Simulation summary

amorphous indium gallium zinc oxide with an atomic ratio of In:Ga:Zn = 1:2:1, O atom (bonded to 2 In and 2 Zn; 2.92 Å from the defect) at an O vacancy (charge +2; the missing O was bonded to 2 Ga and 1 Zn; nearest metals Zn at 2.2 Å, Ga at 2.3 Å, Ga at 2.6 Å, Zn at 3.3 Å and Zn at 3.5 Å) / r2SCAN (remark: such values missed their lab check; a learned potential made the glass) / ¹⁷O C_Q: 1.93 MHz / electric-field-gradient (EFG) asymmetry η: 0.66
180° domain wall of (010) orientation in Hf0.964La0.018Ta0.018O2 in its polar orthorhombic Pca2_1 structure, phase flip of the tetragonal pattern, polar layers coincident across the wall, Pbca-like local stacking, a single random decoration of 168 lattice sites / r2SCAN+rVV10 (remark: not checked against measurements; its three steps pass no La) / mean barrier for the wall to move one step, held flat (with oxygen crossing the cation plane): 289 mJ/m²